Formula; Symmetry; Case; Functional; Remark; Result
antipolar Pbca-Hf₀.₅Zr₀.₅O₂ with 3.12% of the host cations replaced by magnesium and 1.56% of the oxygen sites left vacant to compensate; -; Zr₁₆Hf₁₅MgO₆₃ SQS supercell, one configuration, matched to the polar phase's (111) plane at 0% biaxial strain, own lowest-energy orientation; r2SCAN+rVV10; -; "Mg effective coordination number 5.9; mean interatomic distance from Mg to its bonded neighbors 2.133 angstrom; Hf effective coordination number 6.7; mean interatomic distance from Hf to its bonded neighbors 2.130 angstrom; Zr effective coordination number 6.8; mean interatomic distance from Zr to its bonded neighbors 2.151 angstrom"
HfO₂:Y (monoclinic P21/c, Y = 6.25% of cations, compensating V_O = 1.56% of O sites, adjacent cation planes ⊥ polar-phase b filled sequentially with Y); -; Hf₃₀Y₂O₆₃ supercell, zero stress; r2SCAN; not checked against measurements; E − E_Pca2_1 -53.3 meV per formula unit
aqueous conversion of [Hf(C2H3O2)2(OH)2(H2O)2] (pentagonal bipyramidal, singlet, ligand bound by 3 carboxyl O) to [Hf(C2H3O2)2(OH)2(H2O)] (pentagonal bipyramidal, singlet, ligand bound by 4 carboxyl O); -; "balanced by liquid water; ligand, in any protonation state: acetate"; r2SCAN-D4/SMD//B3LYP-D4 with no outer waters; not checked against measurements; Gibbs energy change under standard-state conditions at 25 °C 5.8 kJ mol⁻¹
corundum (Al₂O₃); -; C_Al-C_Al pair, charge state -2; r2SCAN; leaves out electrons in basins with no nucleus; "O Bader charge (mean of 2 atoms, 1.7 Å from defect centre) -1.45 e; O Bader charge (mean of 2 atoms, 1.9 Å from defect centre) -1.43 e; O Bader charge (mean of 2 atoms, 2.7 Å from defect centre) -1.64 e; Al Bader charge (mean of 2 atoms, 2.8 Å from defect centre) 2.51 e; O Bader charge (mean of 2 atoms, 3.0 Å from defect centre) -1.64 e; O Bader charge (mean of 2 atoms, 3.2 Å from defect centre) -1.63 e"
amorphous In-Ga-Zn oxide (In:Ga:Zn = 2:1:3); -; "Ga atom (bonded to 4 O; to 5 O without the defect; 2.57 Å from the defect) at an O vacancy (charge +2; the missing O was bonded to 1 In, 1 Ga and 2 Zn; nearest metals Zn at 2.1 Å, Zn at 2.1 Å, In at 2.4 Å, Ga at 2.6 Å and In at 3.0 Å)"; r2SCAN; "such values missed their lab check; a learned potential made the glass"; "⁷¹Ga quadrupole coupling C_Q (eQV_zz/h) 24.9 MHz; electric field gradient asymmetry parameter 0.76"
V_O near the interface of amorphous HfO₂ deposited on monolayer WS₂; -; 3.2 Å into the amorphous HfO2 from interface 1, total charge +1, reaction: H in the O vacancy → the vacancy + H on a nearby anion; r2SCAN+rVV10 + harmonic transition-state theory; "one path at one site in one model; only H's modes are counted; no tunnelling; not checked against measurements"; "forward H/D kinetic isotope effect at 125 °C 1.7; forward H/D kinetic isotope effect at 400 °C 1.5"
Si dangling bond backed by two C and one N near the nitrided SiO2/4H-SiC(11-20) interface; -; 0.6 Å into the 4H-SiC from interface 2, total charge 0, reaction: Si• + H2 → Si-H + H; r2SCAN; "one path at one site in one model; the end was held apart, and is no minimum; the same calculation in HSE06 missed its lab check"; energy of reaction (final minus initial state) 0.47 eV
bare Cu(111); -; "reaction HfCp(NMe2)3 → C11H22HfN3* + H* (by C-H scission; HfCp(NMe2)3 = (cyclopentadienyl)tris(dimethylamido)hafnium) at a full inhibitor layer of ethanethiol (bound by EtSH → C2H5S* + ½ H2; 6.1 per nm²), less one molecule per cell,, 1.48 nm² cell, gas at 10 Pa"; transition-state theory on r2SCAN+rVV10; "not checked against measurements; a product has no bond to the surface, and might desorb; assumes that the H is carried off; the inhibitors move aside, over an unknown barrier; with estimated vibrations"; "log10(r_net / s⁻¹) per site at 150 °C, competing reactions neglected -11.5; log10(r_net / s⁻¹) per site at 250 °C, competing reactions neglected -9.8; log10(r_net / s⁻¹) per site at 350 °C, competing reactions neglected -8.6"
C54-TiSi₂; -; vacancy-mediated Al diffusion on the Ti sublattice, path: the lowest for long-range travel within one plane; RPBE; "a rival form or path lies close; not checked against measurements"; "lowest principal value of the elastic dipole difference, saddle point minus orientation-averaged ground state (positive = expansive) -1.3 eV; second-largest eigenvalue of the migration dipole tensor P_sad − ⟨P_gs⟩, ground state averaged over its orientations, positive sign for dilation 11.3 eV; maximum eigenvalue of the elastic dipole difference P_saddle − ⟨P_gs⟩, with ⟨ ⟩ the average over orientations (positive = expansive) 14.7 eV"
hydroxylated (1̄11) surface of monoclinic ZrO₂, with 4.5 bridging OH groups per nm²; -; "reaction BuPO3H2 → O2P(OH)Bu* + H* (by O-H scission; BuPO3H2 = butylphosphonic acid), 1.33 nm² surface unit cell, gas-phase pressure of 10 Pa"; transition-state theory on r2SCAN+rVV10; "this method missed its lab check on sticking probabilities; a lower path may exist; includes a rearrangement of the surface; the product can fall back, so it assumes a further step that takes 1 s; the product is barely a minimum"; "log10(r_net / s⁻¹) per site at 150 °C, competing reactions neglected 0.0; log10(r_net / s⁻¹) per site at 250 °C, competing reactions neglected 0.0; log10(r_net / s⁻¹) per site at 350 °C, competing reactions neglected 0.0; log10(r_net / s⁻¹) per site at 450 °C, competing reactions neglected 0.0"
tetragonal Ta₂Be; I4/mcm, tetragonal; -; RPBE; not checked against measurements; "areal ballistic conductance for transport normal to the (001) plane 0.726 ×10¹⁵ S/m²; areal ballistic conductance for transport normal to the (100) plane 0.546 ×10¹⁵ S/m²; areal ballistic conductance for transport normal to the (110) plane 0.570 ×10¹⁵ S/m²; areal ballistic conductance for transport normal to the (101) plane 0.688 ×10¹⁵ S/m²; areal ballistic conductance for transport normal to the (111) plane 0.667 ×10¹⁵ S/m²; average Sharvin conductance per unit area over all plane orientations 0.634 ×10¹⁵ S/m²"
amorphous InGaZnO₄ generated with a cooling rate of 3 K/ps; -; "Ga atom (bonded to 4 O; 3.76 Å from the defect) at an O vacancy (charge 0; the missing O was bonded to 1 In and 2 Ga; nearest metals Ga at 1.7 Å, In at 1.9 Å, Ga at 2.4 Å, In at 3.3 Å and Ga at 3.4 Å)"; r2SCAN; "not checked against measurements; a learned potential made the glass; with the core hole its sign may differ"; "initial-state Ga 1s binding energy relative to the average for gallium in the defect-free film 0.03 eV; change in the atom's initial-state Ga 1s binding energy on introducing the defect 0.06 eV"
freestanding ZnO thin film with (101̄0) orientation and 6 cation layers derived from the wurtzite structure (P63mc); -; (2×1) surface cell of 34 Å², 3 HF adsorbed per side; r2SCAN+rVV10; not checked against measurements; "effective CN in cation plane 1, numbered from the surface inward and averaged over both faces 4.4; effective CN in cation plane 2, numbered from the surface inward and averaged over both faces 4.0; effective CN in cation plane 3, numbered from the surface inward and averaged over both faces 4.0"
a shorted capacitor of polar (Pca21) Hf0.5Zr0.5O2 (001) between RuAl(110) electrodes; -; 6 cation planes thick, ordered alloy, CsCl-type RuAl strained to fit the film, abrupt single-domain model, polarization counted from cubic fluorite; TASK on r2SCAN+rVV10 geometries; "the same calculation in HSE06 missed its lab check; the film is so thin that its interfaces distort its middle"; "n-type Schottky barrier with polarisation pointing away from the interface 1.96 eV; n-type SBH (polarization into the interface) 1.87 eV; hole SBH at the interface on the tail side of the polarization vector 3.38 eV; Φ_p (P pointing toward the interface) 3.47 eV"
polar orthorhombic (Pca21) ZrO2 with Al on 12.5% of the cation sites and compensating vacancies on 3.12% of the O sites, with the dopants filling adjacent cation planes in turn, normal to the polar phase's b axis; -; stress-free, Zr28Al4O62 cell, single domain, axis 1 the long one and 3 along the polarization as counted from fluorite; PBEsol; "not checked against measurements; the polar phase is strongly distorted"; "piezoelectric strain constant d33 -2.3 pm/V; piezoelectric strain constant d31 3.1 pm/V; piezoelectric strain constant d32 -2.0 pm/V; piezoelectric strain constant d15 -1.0 pm/V; piezoelectric strain constant d24 25.1 pm/V; film piezoelectric modulus d33,f under substrate clamping, along c -2.15 pm/V"
Ta/N co-substituted rutile TiO₂ (1 Ti-site Ta and 1 O-site N per 16 f.u.); -; single-domain Cm phase, lowest-energy configuration sampled, clamped at its stress-free lattice, 0 K, parent rutile axes ordered a ≤ b; r2SCAN+rVV10 with PBEsol's Born charges and ε∞; "this method missed its lab check; functionals disagree on how polar it is; the cell is polar, so this may be a frozen ferroelectric's response; undoped rutile TiO2 comes out much too soft"; "ε_r along c between E = −1 and +1 MV/cm 264; P_ind (1 MV/cm, c axis, stiffer polarity) 22.62 μC/cm²; volumetric energy density stored at a c-axis bias of 1 MV/cm of the stiffer polarity 9.61 J/cm³; electric polarisation induced by a 1 MV/cm field in the more polarisable sense of the c axis 23.97 μC/cm²; ESD at 1 MV/cm (along c, softer polarity) 10.16 J/cm³"
scission of chemisorbed SiCl₃N(CH₃)₂ into adsorbed SiCl₂N(CH₃)₂ and adsorbed Cl on CsCl-type RuSi(110) with Ru/Si termination; -; -; harmonic transition-state theory on RPBE//rev-vdW-DF2; the reactant is unbound in this method, so this means little; "log10(k_f/s⁻¹) at 200 °C 0.7; log10(k_f/s⁻¹) at 300 °C 2.7; log10(k_f/s⁻¹) at 400 °C 4.1"
wurtzite GaN; P63mc; Li on Ga's site, charge -2, no free-carrier scattering, 1e20 defects/cm³, averaged over directions; r2SCAN + T-matrix and Boltzmann transport; "this method missed its lab check on dopants that give free carriers; the defect's scattering is probably a little low"; "κ_lat at 300 K with boundary scattering (L = 20 nm) 16.3 W/m-K; κ_lat at 300 K with boundary scattering (L = 100 nm) 36.4 W/m-K; κ_lat at 300 K with boundary scattering (L = 1000 nm) 73.5 W/m-K"
one Ir atom on free-standing intact monolayer h-BN under 4% biaxial tension; -; -; rev-vdW-DF2 on r2SCAN+rVV10 geometries; the same calculation in r2SCAN+rVV10 missed its lab check; "binding energy at the global-minimum site with respect to the free atom, positive if bound 1.57 eV; relative energy of the permeation transition state (reference: isolated atom) 1.98 eV"
the reaction SiHI2* → SiI2* + H* on Si-terminated PtSi(011) (axes b < a < c); -; -; optB88-vdW//rev-vdW-DF2; the same calculation in rev-vdW-DF2 missed its lab check; E_TS − E_IS, with the adsorbed reactant as initial state 0.51 eV
electron-attachment-induced cleavage of vapor-phase AlBr₃ into neutral AlBr₂ and the atomic bromine anion; -; -; PBE0-D3(BJ)//ωB97X-D3(BJ); not checked against measurements; thermodynamic energy threshold E_thr at 0 K 0.82 eV
gas-phase ion-pair formation e⁻ + B(vinyl) → B⁺ + C2H3⁻ + e⁻; -; -; PBE0-D3(BJ)//ωB97X-D3(BJ); not checked against measurements; thermodynamic energy threshold E_thr at 0 K 12.33 eV
freestanding (111)-oriented HfO₂ thin film 8 cation layers thick, cut from the ferroelectric orthorhombic Pca2_1 phase; -; polar axis along c, 4 H₂O adsorbed on each surface and 1 H⁺ transferred from the positive to the negative surface per 45 Å² cell; r2SCAN+rVV10; not checked against measurements; "effective coordination number in cation layer 1, counted from the positively polarized surface 6.8; effective coordination number in cation layer 2, counted from the positively polarized surface 6.8; effective coordination number in cation layer 3, counted from the positively polarized surface 6.8; effective coordination number in cation layer 4, counted from the positively polarized surface 6.8; effective coordination number in cation layer 5, counted from the positively polarized surface 6.8; effective coordination number in cation layer 6, counted from the positively polarized surface 6.8"
H₃PO₄-induced Si–H bond breaking in the silicon model cluster SiH(SiH₃)₂–H in water; -; 3 extra explicit H2O, [etchant] = 1 M, direct route, no adduct; r2SCAN-D4/SMD//B3LYP-D4; this method missed its lab check; "G_rel of the reactant complex (RC) at 25 °C, with the infinitely separated reactants set to zero 30.6 kJ mol⁻¹; Gibbs free energy of activation for Si–O bond formation, Si–H bond cleavage and 2 H transfers at 25 °C relative to the separated reactants 99.7 kJ mol⁻¹; Gibbs free energy of the product complex relative to the separated reactants at 25 °C -26.6 kJ mol⁻¹"